PBEsol ΔSCF on r2SCAN+rVV10 geometries run on bare monoclinic ZrO2(-111), surface Zr atom (bonded to 6 O, and to N of the adsorbate; 0.9 Å below the adsorbate-free surface's top heavy atom; one of 2 alike) beside intact adsorbed HfCp(NMe2)3, coverage 0.75 per nm² (remark: its lab check passed, but had no case like this; less sure for a transition metal in a compound) finished: core-level Zr 3d5/2 binding-energy shift (relative to the substrate's own line) = -0.29 eV